First-principles data

r2SCAN+rVV10 predicts that the reaction O-VO(OiPr)2* + H → O-VO(OiPr)* + iPrOH (ligand's removal by a hydrogen atom; following O-H* + VO(OiPr)3 → O-VO(OiPr)2* + iPrOH; the grafted V is bonded to one O of the surface) on α-cristobalite SiO$_{2}$(101) surface with a single-silanol density of 4.9 nm⁻² (1.63 nm² supercell) has a net Bader charge of the reacting V atom at the saddle point of 2.23 e, a net Bader charge of the reacting O atom at the saddle point of -1.03 e and a net Bader charge of the reacting H atom at the saddle point of 0.04 e.